Calculated properties

BiInB2O6 (C2, #5), element: B
functional: r2SCAN
average screening contribution to the B 1s shift: 2.79 eV